| compound | symmetry | method | result |
|---|---|---|---|
| CdI2 | R-3m | r2SCAN+rVV10 | highest Γ-point phonon frequency of the simulation cell 136.2 cm^-1 |
| Ta4Cu2Ni | Cmmm | EAM (force field) | highest Γ-point phonon frequency of the simulation cell 324.0 cm^-1; energy of mixing ΔE_mix (reference states: Ta4Cu3 and Ta4Ni3, both in space group P6/mmm) 5.223 meV atom⁻¹ |